{"formula": "cubic boron phosphide", "case": "(110) surface plane, d_slab = 16.1 Å", "xc": "HSE06@PBE", "VBM depth below vacuum [eV]": 5.92}
{"formula": "Hf3ZrS8", "sg": "P-3m1", "case": "Y_Hf (site 1 of 2), 1/9 substitution", "xc": "GGA-PBE", "remark": "doubtful: it includes the strain energy of another functional's geometry", "substitutional energy [eV]": 0.74}
{"formula": "Cd3SSeTe", "sg": "P3m1", "case": "(11-20) surface plane, d_slab = 8.8 Å", "xc": "GGA-PBE", "conduction band minimum below the vacuum level [eV]": 4.25}
{"formula": "HfNi2Si2", "sg": "I4/mmm", "xc": "GGA-PBE", "unit-cell parameter a [Å]": 3.752, "cell parameter along the c axis [Å]": 9.689, "crystal density [g/cc]": 8.570, "average nearest-neighbor distance [Å]": 2.391, "shortest interatomic distance [Å]": 2.266}
{"formula": "GeSiP2", "sg": "Cm", "case": "sheet, 1 layer", "xc": "r²SCAN+D3(BJ)-ATM", "remark": "doubtful", "VBM depth below vacuum [eV]": 5.99}
{"formula": "HfTiSi2", "sg": "Pmc21", "case": "(010) surface plane, d_slab = 15.3 Å", "xc": "GGA-PBEsol", "surface formation energy [J/m^2]": 2.63}
{"formula": "MgZnAl4O8", "sg": "F-43m", "xc": "MS2", "remark": "doubtful: it includes the strain energy of another functional's geometry", "formation energy from the elements [eV/atom]": -2.85}
{"formula": "CsKTe3", "sg": "Cmc21", "xc": "PW91", "theoretical minimum direct energy gap [eV]": 0.482}
{"formula": "nickel trialuminide (NiAl3)", "sg": "R-3m", "case": "(11-20) surface plane, d_slab = 8.4 Å", "xc": "GGA-PBEsol", "average nearest-neighbor distance [Å]": 2.476, "slab thickness between the outermost nuclei [Å]": 7.068, "shortest interatomic distance [Å]": 2.304}
{"formula": "HfTiO4", "sg": "I41/a", "xc": "GGA-PBE", "remark": "doubtful: it includes the strain energy of another functional's geometry", "mixing enthalpy with respect to P42/nmc HfO2 and P42/nmc TiO2 [meV/atom]": -68.14}
{"formula": "ferroelectric LN", "sg": "R3c", "case": "(11-20) surface plane, d_slab = 7.6 Å", "xc": "DFT-LDA", "VBM depth below vacuum [eV]": 7.44}
{"formula": "Bi5SbTe9", "sg": "Cm", "case": "sheet, 1 layer", "xc": "PBE0@PBE", "theoretical minimum direct energy gap [eV]": 2.220}
{"formula": "WMoN2", "sg": "P3m1", "xc": "GGA-PBE", "remark": "doubtful: the average over energy may be far from the value at the Fermi level itself, and can even change the other way", "N(E) within ~0.4 eV of E_F [states/eV per atom]": 0.673}
{"formula": "Ga2TeS", "sg": "R3m", "case": "nanosheet, 2L", "xc": "HSE06@PBE", "remark": "doubtful", "conduction band minimum below the vacuum level [eV]": 4.79}
{"formula": "MgCdSn2O6", "sg": "R3", "case": "neutral Mg-on-Sn antisite (site 1 of 2), 40-atom cell", "xc": "GGA-PBE", "total spin moment per cell [Bohr magnetons]": 2, "maximum local spin moment [Bohr magnetons]": 0.180}
{"formula": "2H-vanadium disulfide", "sg": "P63/mmc", "case": "nanosheet, 3L", "xc": "PBE+D3(BJ)", "net spin moment [μB per atom]": 0.29}
{"formula": "Sr2CuO4", "sg": "I4/mmm", "case": "(001) surface plane, d_slab = 12.4 Å", "xc": "GGA-PBE", "surface formation energy [J/m^2]": 0.51}
{"formula": "Sc2InGaN4", "sg": "R-3m", "case": "neutral V_Sc, pure-element reservoirs, 32-atom supercell", "xc": "GGA-PBE", "remark": "doubtful: it includes the strain energy of another functional's geometry", "energy of formation [eV]": 8.38}
{"formula": "cobalt ferrite (CoFe2O4)", "sg": "Fd-3m", "xc": "GGA-PBEsol", "mean atomic volume [A^3/atom]": 9.2}
{"formula": "Mo3InTe3", "sg": "P63/m", "case": "(0001) surface plane, d_slab = 9.1 Å", "xc": "DFT-LDA", "conduction band minimum below the vacuum level [eV]": 4.67}
{"formula": "potassium hexafluororhodate(IV) (K2RhF6)", "sg": "P-3m1", "case": "neutral H_i, calculated in a cell of 27 atoms", "xc": "vdW-DF-C09", "N(E) within ~0.4 eV of E_F [states/eV per atom]": 0.570, "spin polarization ratio near the Fermi energy [%]": -38.59, "total spin moment per cell [Bohr magnetons]": 2, "maximum local spin moment [Bohr magnetons]": 0.547}
{"formula": "MgSO4", "sg": "Cmcm", "case": "neutral S vacancy, 36-atom cell, from the pure elements", "xc": "MACE-MPA-0 (machine-learned potential)", "energy of formation [eV]": 9.13}
{"formula": "WMo", "sg": "Cmmm", "xc": "PET-MAD-S 1.6 (machine-learned potential)", "formation energy from the elements [eV/atom]": -0.01}
{"formula": "silicon diselenide (SiSe2)", "sg": "I-42d", "case": "(110) surface plane, d_slab = 6.0 Å", "xc": "r2SCAN meta-GGA", "VBM depth below vacuum [eV]": 6.42}
{"formula": "Mg6TeSeO12", "sg": "R-3", "xc": "MACE-MPA-0 (machine-learned potential)", "incompressibility [GPa]": 131}
{"formula": "MgBC", "sg": "P-6m2", "case": "(11-20) surface plane, d_slab = 10.0 Å", "xc": "PBEsol+D3(BJ)", "remark": "doubtful: it includes the strain energy of another functional's geometry", "surface formation energy [J/m^2]": 2.35}
{"formula": "cesium hexafluoronickelate(IV) (Cs2NiF6)", "sg": "Fm-3m", "case": "(110) surface plane, d_slab = 12.5 Å", "xc": "GGA-PBE", "theoretical E_g [eV]": 1.38}
{"formula": "Na2Li2AgCl3Br2", "sg": "Imm2", "xc": "r2SCAN meta-GGA", "remark": "doubtful: it includes the strain energy of another functional's geometry", "mixing enthalpy with respect to Immm Na4AgCl3Br2 and Immm Li4AgCl3Br2 [meV/atom]": 12.35}
{"formula": "Ta3Ge5Si", "sg": "C2", "xc": "r2SCAN meta-GGA", "N(E) within ~0.2 eV of E_F [states/eV per atom]": 0.341}
{"formula": "bismuth sulfide iodide (BiSI)", "sg": "Pnma", "xc": "PW91", "theoretical E_g [eV]": 1.83, "observed": "optical gap = 1.64 eV (optical absorption)"}
{"formula": "HfZrS3Se", "case": "nanosheet", "xc": "r2SCAN meta-GGA", "theoretical largest E_g near the Fermi energy [eV]": 1.097, "theoretical HOMO-LUMO energy gap ΔE_HL [eV]": 1.097}
{"formula": "Cd2ZnO3", "sg": "C2/m", "xc": "GGA-PBEsol", "remark": "doubtful", "N(E) within ~0.4 eV of E_F [states/eV per atom]": 0.034}